First-principles data

transition-state theory on r2SCAN+rVV10 with PBEsol's prefactor gives Rh/Rh(111), single adatom at a B-type step with alternating Rh and Sb edge atoms (remark: this method missed its lab check on barriers; the adatom is metastable, as it's lower once it enters or rearranges the surface; the slab's magnetism may be an artefact; the added element's arrangement is assumed) a hop frequency per pathway along the bottom of the step at 25 °C of 39 s⁻¹, a hop frequency per pathway along the bottom of the step at 100 °C of 5400 s⁻¹, a hop frequency per pathway along the bottom of the step at 250 °C of 1.5e+06 s⁻¹ and a hop frequency per pathway along the bottom of the step at 400 °C of 3.4e+07 s⁻¹.
transition-state theory on r2SCAN+rVV10 gives a single Mo adatom at a close-packed step of Ir(100) (remark: this method missed its lab check on barriers) a hop frequency per pathway along the bottom of the step at 25 °C of 3.2e-07 s⁻¹, a hop frequency per pathway along the bottom of the step at 100 °C of 0.0025 s⁻¹, a hop frequency per pathway along the bottom of the step at 250 °C of 67 s⁻¹ and a hop frequency per pathway along the bottom of the step at 400 °C of 19000 s⁻¹.
transition-state theory on r2SCAN+rVV10 with PBEsol's prefactor gives an isolated Ru adatom at the B-type step of Ru(0001), triangular microfacet, with every third step-edge site occupied by Zn (remark: this method missed its lab check on barriers; the program warned about an electronic state; functionals disagree on its spin; the slab's magnetism may be an artefact; the added element's arrangement is assumed) a hop frequency per pathway along the bottom of the step at 25 °C of 0.00069 s⁻¹, a hop frequency per pathway along the bottom of the step at 100 °C of 0.83 s⁻¹, a hop frequency per pathway along the bottom of the step at 250 °C of 2700 s⁻¹ and a hop frequency per pathway along the bottom of the step at 400 °C of 240000 s⁻¹.
transition-state theory on PBEsol with r2SCAN+rVV10's prefactor predicts that a single Cu adatom at a close-packed step on Cu(100) with Mg in every other edge site (remark: the same calculation in r2SCAN+rVV10 missed its lab check on barriers; the adatom is metastable, as it's lower once it enters or rearranges the surface; the added element's arrangement is assumed) has a hop frequency per pathway along the bottom of the step at 25 °C of 570 s⁻¹, a hop frequency per pathway along the bottom of the step at 100 °C of 54000 s⁻¹, a hop frequency per pathway along the bottom of the step at 250 °C of 9.5e+06 s⁻¹ and a hop frequency per pathway along the bottom of the step at 400 °C of 1.7e+08 s⁻¹.
transition-state theory on RPBE with r2SCAN+rVV10's prefactor predicts that a single Mo adatom at a close-packed step on Mo(110) with Al in every other edge site (remark: the same calculation in r2SCAN+rVV10 missed its lab check on barriers; the adatom is metastable, as it's lower once it enters or rearranges the surface; the added element's arrangement is assumed) has a hop frequency per pathway along the bottom of the step at 25 °C of 8.4 s⁻¹, a hop frequency per pathway along the bottom of the step at 100 °C of 1600 s⁻¹, a hop frequency per pathway along the bottom of the step at 250 °C of 650000 s⁻¹ and a hop frequency per pathway along the bottom of the step at 400 °C of 1.8e+07 s⁻¹.
transition-state theory on r2SCAN+rVV10 with PBEsol's prefactor predicts that a single Cu adatom at a B step (with a triangular microfacet) of Pt(111) (remark: this method missed its lab check on barriers; the slab's magnetism may be an artefact) has a hop frequency per pathway along the bottom of the step at 25 °C of 1.2e+07 s⁻¹, a hop frequency per pathway along the bottom of the step at 100 °C of 1.3e+08 s⁻¹, a hop frequency per pathway along the bottom of the step at 250 °C of 2.1e+09 s⁻¹ and a hop frequency per pathway along the bottom of the step at 400 °C of 9.8e+09 s⁻¹.
transition-state theory on RPBE gives an Co monomer at an A step, the kind with square microfacets, on Co(0001) (remark: the same calculation in r2SCAN+rVV10 missed its lab check on barriers) a hop frequency per pathway along the bottom of the step at 25 °C of 770000 s⁻¹, a hop frequency per pathway along the bottom of the step at 100 °C of 1.8e+07 s⁻¹, a hop frequency per pathway along the bottom of the step at 250 °C of 6.2e+08 s⁻¹ and a hop frequency per pathway along the bottom of the step at 400 °C of 4.5e+09 s⁻¹.
transition-state theory on r2SCAN+rVV10 predicts that a lone Au adatom at a square-microfaceted A step on Al(111) (remark: this method missed its lab check on barriers) has a hop frequency per pathway along the bottom of the step at 25 °C of 6200 s⁻¹, a hop frequency per pathway along the bottom of the step at 100 °C of 330000 s⁻¹, a hop frequency per pathway along the bottom of the step at 250 °C of 3.1e+07 s⁻¹ and a hop frequency per pathway along the bottom of the step at 400 °C of 3.8e+08 s⁻¹.
transition-state theory on r2SCAN+rVV10 with PBEsol's prefactor gives a lone Mo adatom at a step of Ta(110) whose edge runs along a close-packed row (remark: this method missed its lab check on barriers; the slab's magnetism may be an artefact) a hop frequency per pathway along the bottom of the step at 25 °C of 2000 s⁻¹, a hop frequency per pathway along the bottom of the step at 100 °C of 130000 s⁻¹, a hop frequency per pathway along the bottom of the step at 250 °C of 1.5e+07 s⁻¹ and a hop frequency per pathway along the bottom of the step at 400 °C of 2.1e+08 s⁻¹.